| Compound | Symmetry | Functional | Remark | Formation energy referenced to the Fm-3m phases of HfN and InN [meV per atom] |
|---|---|---|---|---|
| Hf2InN3 | Immm, no. 71 | DFT-PBE | doubtful: it includes the strain energy of another functional's geometry | 196.2 |